Crystal & Space group & Case & Method & Result & experiment \\
\hline
monoclinic Al₂AsGa₂P₃ & Pm & - & MACE-MPA-0 (machine-learned potential) & ΔEf -0.50 eV atom⁻¹ & - \\
MnCoPdNi & Pmmm & -3% biaxial strain in the (100) plane, other dimensions held & DFT-PBE & average nearest-neighbor distance 2.549 Å; shortest bond length from Mn to its first coordination sphere 2.549 Å; largest Mn–ligand distance in the first coordination shell 2.578 Å & - \\
tetragonal AuCuSi₄Ti₂ & P-4m2 & at p = 10 GPa & DFT-PBEsol & volume 13.3 Å3/atom & - \\
tetragonal O₂Th & I4₁/amd & - & PBE0 & theoretical energy gap 5.34 eV & O2Th (Fm-3m): band gap = 5.75 eV \\
hexagonal Fe₃LaSi₂ & P6/mmm & (0001)-plane biaxial strain: -2.4% & DFT-PBE & magnetic moment 0.00 μB/atom & - \\
cubic BaIn₁₂Ni₄ & Im-3 & - & DFT-PBE & magnetic moment 0.00 μB/atom & - \\
Ba2NbSnO6 & P4/mmm & - & MACE-MPA-0 (machine-learned potential) & ΔEf -2.62 eV atom⁻¹ & - \\
orthorhombic Mo₂TaTi & Imm2 & - & DFT-PBEsol & volume 15.9 Å3/atom & - \\